## Re(0001) with 1.0 Cl per nm² on its terrace, etch step *ReCl + *Cl → ReCl2(g) (the Re is an adatom, and takes Cl from the terrace), 1.05 nm² cell
r²SCAN+rVV10 results
r(Re-Cl) at the TS, bond formed: 2.70 Å
length of the shortest of 3 scissile Re-Cl bonds in the transition-state geometry: 2.49 Å
Re–Cl separation at the saddle point (longest of 3 bonds broken in the reaction): 4.09 Å
ν_imag of the transition state (lower bound): 79 cm-1

## amorphous SiO2 surface with an OH density of 4.1 nm⁻², etch step (*O)SiF3 + HF(g) + NH3(g) → *OH + NH3(g) + SiF4(g) (HF breaking the last Si-O back bond, with NH3 as the proton's relay; once the site has reacted with 2 HF), initial bond lengths at one Si site: Si–F 1.56, 1.57, 1.57 Å, Si–O 1.60 Å, cell area 1.45 nm²
ωB97M-V//r²SCAN+rVV10 results
remark: r2SCAN+rVV10 missed its lab check on barriers; one patch of a glass that a learned potential made; one site of one small amorphous model; the surface is metastable, as it has a lower form
activation energy from an intermediate: 0.65 eV
relative energy of the transition state, with the separated reactants as zero: -0.84 eV
reverse barrier from an intermediate: 0.58 eV
overall activation energy with desorption included, taken as the largest climb from any state to a later one: 1.33 eV

## Pca21-phase HfO2 doped with 3.12% Y and 3.12% Sc (cation-site basis) and containing 1.56% compensating O vacancies (O-site basis), unstressed, disorder represented by a single Hf30YScO63 quasirandom cell
DFT (PBEsol) results
remark: not checked against measurements
calculated electronic band gap (counting any defect levels): 3.53 eV

## gas-phase reaction Mo(CO)5 + B(OH)(OSiH3)2 → MoH(OB(OSiH3)2)(CO)5, second reactant: a molecular model of boron's hydroxyl; surface modeled: silica
transition-state theory with Eckart tunneling on PBE0-D3(BJ)//ωB97X-D3(BJ) results
remark: not checked against measurements
log10 of the high-pressure-limit rate constant (cm³ molecule⁻¹ s⁻¹) at 100 °C: -27.0
log10 of the high-pressure-limit rate constant (cm³ molecule⁻¹ s⁻¹) at 200 °C: -24.6
log10 of the high-pressure-limit rate constant (cm³ molecule⁻¹ s⁻¹) at 300 °C: -23.0
log10 of the high-pressure-limit rate constant (cm³ molecule⁻¹ s⁻¹) at 400 °C: -21.8

## Ge-doped tetragonal Hf0.5Zr0.5O2 (P42/nmc) with 6.25% of the cation sites substituted, coherent with the (001) plane of the polar phase at 0% biaxial strain, in its own most stable orientation, one SQS supercell (Hf15Zr15Ge2O64)
r2SCAN meta-GGA results
remark: not checked against measurements; the tetragonal cell is distorted, and is tetragonal only on average
mean high-frequency relative permittivity: 4.78

## gaseous InMe2(NC4H8), NC4H8: pyrrolidino
PBE0-D3(BJ) results
dipole moment: 0.75 D
E_HOMO: -5.65 eV
calculated E_LUMO − E_HOMO: 5.06 eV
zero-point energy (ZPE): 496.7 kJ mol⁻¹
molar entropy under standard conditions of pressure, 298 K: 461 J/(mol K)
harmonic frequency of the mode with the highest IR intensity: 2936 cm-1

## CuCl2(001) surface, reaction Cu(dmae)2* → Cu vacancy + Cu(dmae)2(g) (dmae = 2-dimethylaminoethoxide) at a top Cu atom (originally bonded to 4 Cl), surface unit cell of 1.67 nm²
RPBE//r²SCAN+rVV10 results
remark: not checked against measurements; a ligand is more a radical than an anion; a lower magnetic state may exist; a state may be metastable; its electronic state is in doubt
E_des of the etch product: 0.29 eV

## fifth intermediate in the aqueous cleavage of the Si-O bond of Si(OSiH3)F2-OSiH3 (a cluster model of SiO2) by acid hydrolysis with H3O⁺, 3 further explicit waters, etchant at 1 mol/L, associative path; at this point: adduct
ωB97M-V/SMD//B3LYP-D4 results
WBI of the Si–O bond to the leaving group: 0.39
IAO atomic charge at the Si centre: 1.99 e
net atomic charge of the leaving O from IAO population analysis: -0.83 e

## MnP-type molybdenum monoarsenide, r2SCAN-optimized geometry with lattice parameters b < a < c
HSE06 + Boltzmann transport with a constant mean free path results
remark: the same calculation in r2SCAN missed its lab check
weak-field ordinary Hall coefficient at 295 K with the magnetic field along the a axis: -4.84 ×10⁻¹⁰ m³/C
normal Hall coefficient at 295 K (low field along b, negative for n-type conduction): -8.53 ×10⁻¹⁰ m³/C
low-field ordinary RH (295 K, H ∥ c): 1.94 ×10⁻¹⁰ m³/C
direction-averaged initial slope dρ_H/dB of the ordinary Hall resistivity at 295 K (negative if electron-like): -3.81 ×10⁻¹⁰ m³/C

## gas-phase reaction GeH3Ph → GeH2 + C6H6
PBE0-D3(BJ) results
remark: not checked against measurements
ΔH_298K for the reaction: 141.8 kJ mol⁻¹
ΔrS(298 K, 1 bar): 127 J/(mol K)

## elementary step Al(CH3)* + * → Al* + CH3* on RhAl(110) (Al/Rh termination)
r²SCAN+rVV10//rev-vdW-DF2 results
remark: this method puts whole depositions too far uphill
reaction energy E_rxn, non-interacting separate adsorbates: 0.90 eV

## baddeleyite (zirconium(IV) oxide), fluorine in an interstitial position complexed with hydrogen in an interstitial position, charge-state-specific ground-state geometry
r2SCAN meta-GGA results
remark: not checked against measurements
P_min (q = 0), lowest principal value of the elastic dipole tensor Pij (P > 0 for expansion): 0.2 eV
intermediate eigenvalue of the elastic dipole tensor in charge state 0 (positive for lattice expansion): 7.0 eV
largest principal value of the elastic dipole tensor in charge state 0 (positive for lattice expansion): 9.4 eV